crystal  symmetry  system  functional  remark  result
tungsten aluminum silicide (W2AlSi3)  P4mm, tetragonal  (110) face, film 6.9 angstroms in thickness  DFT (PBE)  -  DOS within ~0.2 eV of EF 0.745 states/eV per atom
ZrWC2  P-6m2  (11-20) surface, 4.6 Å film  r2SCAN meta-GGA  -  DOS within ~0.2 eV of EF 0.775 states/eV per atom
intermetallic PdAu  R-3m, rhombohedral  -  DFT (PBE)  doubtful  DOS within ~0.2 eV of EF 0.654 states/eV per atom
vanadium nitride (V2N3)  P-3m1, trigonal  -  DFT (PBEsol)  -  DOS within ~0.2 eV of EF 0.471 states/eV per atom
WAl5  P6322  (10-10) surface, 12.6 Å film  DFT-LDA  -  DOS within ~0.2 eV of EF 0.346 states/eV per atom
TaNbC2  R-3m  (11-20) surface, 6.3 Å film  DFT (PBEsol)  doubtful  DOS within ~0.2 eV of EF 0.428 states/eV per atom
intermetallic TiW (100) surface  Cmmm, orthorhombic  film 9.4 angstroms in thickness  DFT (PBEsol)  -  DOS within ~0.2 eV of EF 1.402 states/eV per atom
intermetallic IrGa3 (100) surface  P4_2/mnm, tetragonal  film 16.2 angstroms in thickness  r2SCAN meta-GGA  -  DOS within ~0.2 eV of EF 0.298 states/eV per atom
intermetallic GaAl3 (100) surface  P2_1/m, monoclinic  film 19.9 angstroms in thickness  r2SCAN meta-GGA  -  DOS within ~0.2 eV of EF 0.363 states/eV per atom
cobaltous iodide  P-3m1, trigonal  sheet, 1-layer slab  DFT-LDA  -  DOS within ~0.2 eV of EF 0.909 states/eV per atom; degree of spin polarisation around EF 92.74 %; largest local spin magnetic moment μ_spin 0.838 Bohr magnetons
copper (111) surface  -  film 6.2 angstroms in thickness  DFT-LDA  doubtful  DOS within ~0.2 eV of EF 0.349 states/eV per atom
Al2Cu  Immm  (001) surface, 4.1 Å film  PW91  -  DOS within ~0.2 eV of EF 0.388 states/eV per atom
ZrMoN2  P-6m2  (11-20) surface, 6.0 Å film  rev-vdW-DF2  -  DOS within ~0.2 eV of EF 0.894 states/eV per atom
zirconium titanium silicide (ZrTiSi4)  Pmmn, orthorhombic  (010) face, film 5.4 angstroms in thickness  DFT (PBEsol)  -  DOS within ~0.2 eV of EF 0.480 states/eV per atom
intermetallic CoNiCu (11-20) surface  P3m1, trigonal  film 6.2 angstroms in thickness  DFT (PBEsol)  -  DOS within ~0.2 eV of EF 1.125 states/eV per atom; degree of spin polarisation around EF -71.19 %; largest local spin magnetic moment μ_spin 1.904 Bohr magnetons
Pt3Al  I4/mcm  -  DFT (PBE)  -  DOS within ~0.2 eV of EF 0.485 states/eV per atom
1T-titanium(IV) selenide  -  sheet, 1-layer slab  WC  -  DOS within ~0.2 eV of EF 0.309 states/eV per atom
AgAuSSe  R3m  (11-20) surface, 8.0 Å film  DFT-LDA  -  DOS within ~0.2 eV of EF 0.514 states/eV per atom
intermetallic LiCuPb (11-20) surface  P6_3/mmc, hexagonal  film 7.0 angstroms in thickness  DFT (PBE)  -  DOS within ~0.2 eV of EF 0.413 states/eV per atom
intermetallic AgCuAl2 (100) surface  Imm2, orthorhombic  film 7.3 angstroms in thickness  DFT (PBE)  doubtful  DOS within ~0.2 eV of EF 0.236 states/eV per atom
WC-type zirconium monotelluride (11-20) surface  -  film 15.2 angstroms in thickness  revPBE  -  DOS within ~0.2 eV of EF 0.486 states/eV per atom
rutile VO2  P42/mnm  (100) surface, 6.8 Å film  DFT (PBEsol)  -  DOS within ~0.2 eV of EF 0.428 states/eV per atom; degree of spin polarisation around EF 74.57 %; largest local spin magnetic moment μ_spin 1.126 Bohr magnetons
YB2C2 (101) surface  P4/mbm, tetragonal  film 5.8 angstroms in thickness  DFT (PBEsol)  -  DOS within ~0.2 eV of EF 0.340 states/eV per atom
hafnium niobium oxide (HfNbO4)  P4/mmm, tetragonal  (101) face, film 5.8 angstroms in thickness  DFT (PBE)  -  DOS within ~0.2 eV of EF 0.718 states/eV per atom
intermetallic TaNbAl6  C2/m, monoclinic  -  DFT-LDA  -  DOS within ~0.2 eV of EF 0.141 states/eV per atom
calcium magnesium silicide  -  (010) film, approximately 9 Å thick, with Na on the outermost Mg sites  DFT (PBEsol)  -  DOS within ~0.2 eV of EF 0.622 states/eV per atom
hexagonal tungsten mononitride (11-20) surface  P-6m2, hexagonal  film 8.5 angstroms in thickness  DFT (PBEsol)  -  DOS within ~0.2 eV of EF 0.531 states/eV per atom
hafnium nickel silicide (Hf2Ni3Si4)  Cmce, orthorhombic  (110) face, film 9.6 angstroms in thickness  DFT (PBEsol)  -  DOS within ~0.2 eV of EF 0.422 states/eV per atom
Ni2PAs (11-20) surface  P-6m2, hexagonal  film 7.0 angstroms in thickness  r2SCAN meta-GGA  -  DOS within ~0.2 eV of EF 0.553 states/eV per atom
rock-salt ZrN  Fm-3m  (110) surface, 6.5 Å film  optB88-vdW  -  DOS within ~0.2 eV of EF 0.500 states/eV per atom
rock-salt SiC  Fm-3m  (001) surface, 8.1 Å film  DFT-LDA  -  DOS within ~0.2 eV of EF 0.282 states/eV per atom
intermetallic Sc2Al  P6_3/mmc, hexagonal  -  rev-vdW-DF2  -  DOS within ~0.2 eV of EF 1.256 states/eV per atom